Pb<sub>4</sub>CdS<sub>2</sub>Se<sub>3</sub> (space group R-3m) / DFT (r2SCAN) / single-crystal elastic constant C13: 43.64 GPa / single-crystal elastic constant C33: 83.61 GPa / single-crystal elastic constant C44: 30.69 GPa / Poisson's ratio ν<sub>H</sub> in the Hill approximation: 0.315 / speed of sound (longitudinal, polycrystalline): 3.420 km s⁻¹ / polycrystalline shear wave velocity: 1.776 km s⁻¹
Ba<sub>2</sub>PdTe (space group R-3m) / DFT (r2SCAN) / single-crystal elastic constant C13: 21.92 GPa / single-crystal elastic constant C33: 45.70 GPa / single-crystal elastic constant C44: 21.17 GPa / Poisson's ratio ν<sub>H</sub> in the Hill approximation: 0.272 / speed of sound (longitudinal, polycrystalline): 3.075 km s⁻¹ / polycrystalline shear wave velocity: 1.720 km s⁻¹
Mg<sub>2</sub>HfGa (space group P4/mmm) / hybrid DFT (HSE06) / single-crystal elastic constant C13: 40.35 GPa / single-crystal elastic constant C33: 136.2 GPa / single-crystal elastic constant C44: 65.38 GPa / Poisson's ratio ν<sub>H</sub> in the Hill approximation: 0.224 / speed of sound (longitudinal, polycrystalline): 4.782 km s⁻¹ / polycrystalline shear wave velocity: 2.853 km s⁻¹
Pd<sub>2</sub>AgSn (space group P4/mmm) / DFT (PBEsol) / single-crystal elastic constant C13: 145.2 GPa / single-crystal elastic constant C33: 181.5 GPa / single-crystal elastic constant C44: 66.13 GPa / Poisson's ratio ν<sub>H</sub> in the Hill approximation: 0.380 / speed of sound (longitudinal, polycrystalline): 4.294 km s⁻¹ / polycrystalline shear wave velocity: 1.892 km s⁻¹
ZrSn2Se6 (space group P-3m1) / r2SCAN+D3(BJ) / single-crystal elastic constant C13: 11.03 GPa / single-crystal elastic constant C33: 31.65 GPa / single-crystal elastic constant C44: 9.31 GPa / Poisson's ratio ν<sub>H</sub> in the Hill approximation: 0.239
Ca6SO2Br6 (space group P-31m) / HSE06+D3(BJ) / single-crystal elastic constant C13: 13.50 GPa / single-crystal elastic constant C33: 43.38 GPa / single-crystal elastic constant C44: 9.41 GPa / Poisson's ratio ν<sub>H</sub> in the Hill approximation: 0.287
Pd<sub>3</sub>FePt<sub>4</sub> (space group P4/mmm), on the lattice of Mn3FePt4 / DFT (PBEsol) / single-crystal elastic constant C13: 257.6 GPa / single-crystal elastic constant C33: 339.3 GPa / single-crystal elastic constant C44: 136.8 GPa / highest spin magnetic moment among all atomic sites: 2.933 μB / Poisson's ratio ν<sub>H</sub> in the Hill approximation: 0.375 / speed of sound (longitudinal, polycrystalline): 4.609 km s⁻¹
Ti<sub>2</sub>ScN (space group R-3m), on the lattice of Ti2GaN / hybrid DFT (HSE06) / single-crystal elastic constant C13: 124.6 GPa / single-crystal elastic constant C33: 414.5 GPa / single-crystal elastic constant C44: 43.73 GPa / Poisson's ratio ν<sub>H</sub> in the Hill approximation: 0.336 / speed of sound (longitudinal, polycrystalline): 7.886 km s⁻¹ / polycrystalline shear wave velocity: 3.919 km s⁻¹
ordered Mg<sub>0.6</sub>Hg<sub>0.4</sub>Te (space group I-4m2) / DFT (PBEsol) / single-crystal elastic constant C13: 33.15 GPa / single-crystal elastic constant C33: 46.23 GPa / single-crystal elastic constant C44: 17.35 GPa / Poisson's ratio ν<sub>H</sub> in the Hill approximation: 0.353 / speed of sound (longitudinal, polycrystalline): 3.178 km s⁻¹ / polycrystalline shear wave velocity: 1.515 km s⁻¹
BeMg<sub>3</sub>S<sub>4</sub> (space group I-42m), on the lattice of BeCd3S4 / DFT (r2SCAN) / single-crystal elastic constant C13: 36.14 GPa / single-crystal elastic constant C33: 70.41 GPa / single-crystal elastic constant C44: 37.51 GPa / Poisson's ratio ν<sub>H</sub> in the Hill approximation: 0.255 / speed of sound (longitudinal, polycrystalline): 6.590 km s⁻¹ / polycrystalline shear wave velocity: 3.780 km s⁻¹
NaCd2GaO4 (space group I-42m) / DFT (PBEsol) / single-crystal elastic constant C13: 82.69 GPa / single-crystal elastic constant C33: 75.44 GPa / single-crystal elastic constant C44: 42.71 GPa / Poisson's ratio ν<sub>H</sub> in the Hill approximation: 0.382 / speed of sound (longitudinal, polycrystalline): 4.501 km s⁻¹ / polycrystalline shear wave velocity: 1.965 km s⁻¹
LaFe2Si (space group P63/mmc) / DFT (PBEsol) / single-crystal elastic constant C13: 49.89 GPa / single-crystal elastic constant C33: 156.1 GPa / single-crystal elastic constant C44: 24.15 GPa / highest spin magnetic moment among all atomic sites: 1.302 μB / Poisson's ratio ν<sub>H</sub> in the Hill approximation: 0.317 / speed of sound (longitudinal, polycrystalline): 5.190 km s⁻¹
TiAl3-type TaPd<sub>3</sub> / hybrid DFT (HSE06) / single-crystal elastic constant C13: 175.2 GPa / single-crystal elastic constant C33: 341.5 GPa / single-crystal elastic constant C44: 121.7 GPa / Poisson's ratio ν<sub>H</sub> in the Hill approximation: 0.319 / speed of sound (longitudinal, polycrystalline): 5.107 km s⁻¹ / polycrystalline shear wave velocity: 2.634 km s⁻¹
ZrIn<sub>2</sub>Ga (space group I4/mmm) / hybrid DFT (HSE06) / single-crystal elastic constant C13: 42.55 GPa / single-crystal elastic constant C33: 173.1 GPa / single-crystal elastic constant C44: 67.42 GPa / Poisson's ratio ν<sub>H</sub> in the Hill approximation: 0.216 / speed of sound (longitudinal, polycrystalline): 4.787 km s⁻¹ / polycrystalline shear wave velocity: 2.882 km s⁻¹
Li<sub>2</sub>MgSnTe<sub>4</sub> (space group I-4) / DFT (PBEsol) / single-crystal elastic constant C13: 22.44 GPa / single-crystal elastic constant C33: 34.11 GPa / single-crystal elastic constant C44: 13.09 GPa / Poisson's ratio ν<sub>H</sub> in the Hill approximation: 0.343 / speed of sound (longitudinal, polycrystalline): 2.929 km s⁻¹ / polycrystalline shear wave velocity: 1.433 km s⁻¹
UAsSe (space group P4/nmm) / DFT (r2SCAN) / single-crystal elastic constant C13: 46.72 GPa / single-crystal elastic constant C33: 127.0 GPa / single-crystal elastic constant C44: 49.91 GPa / highest spin magnetic moment among all atomic sites: 2.424 μB / Poisson's ratio ν<sub>H</sub> in the Hill approximation: 0.247 / speed of sound (longitudinal, polycrystalline): 3.970 km s⁻¹; vs expt.: ordered moment = 1.5 μB (ZrSiS type, for U)